Q: What does GGA-PBEsol give for the point defect O_i in alpha-titanium (in the lowest-lying minimum on its diffusion path) (remark: this method missed its lab check)?
A: The relaxation volume is 4.0 Å^3.

Q: What does r2SCAN (VASP) give for substitutional P on the As sublattice at an anti-phase boundary on (110) in gallium arsenide in F-43m (laterally displaced from the ideal structure, net charge 0 e (e > 0))?
A: The ΔV_rel at a site remote from the fault plane is -5.2 Å^3.